First-principles data

Within DFT (PBEsol), the In impurity on the (111) surface of iridium (Fm-3m, #225) (In substituting for a surface-layer Ir atom at the foot of the close-packed B-type step (triangular microfacet) on unreconstructed vicinal (332), terrace width 12.5 Å, one In per 8.1 Å of step) is found to have a Δz above the unrelaxed step-edge atoms of -1.91 angstrom, a lateral offset from the unrelaxed step edge toward the lower terrace of 0.99 angstrom and a d<sub>min</sub>(In-Ir) of 2.67 angstrom.

The Cl adatom on the (111) surface of cobalt metal (Fm-3m, #225) (step-bound Cl* with 2 Co of the edge row in its first shell, 1 Cl* per 7.3 Å of close-packed B step (triangular microfacet), unreconstructed vicinal (332), 11.3 Å terraces) was studied in DFT (PBEsol), where its Δz above the unrelaxed step-edge atoms equals 1.64 angstrom, its lateral offset from the unrelaxed step edge toward the lower terrace equals 0.67 angstrom and its d<sub>min</sub>(Cl-Co) equals 2.21 angstrom.

Within DFT (PBEsol), adsorbed atomic P on the (111) surface of Cu (Fm-3m) (unreconstructed, with the A step (close-packed, with a square microfacet), on the vicinal (557) surface with terraces 12.4 Å wide, one P per 7.6 Å of step, with P at the step, in an hcp hollow, bonded to 1 Cu of the terrace and 2 Cu of the step's edge) is found to have a Δz above the unrelaxed step-edge atoms of 1.49 angstrom, a lateral offset from the unrelaxed step edge toward the lower terrace of -0.76 angstrom and a d<sub>min</sub>(P-Cu) of 2.18 angstrom.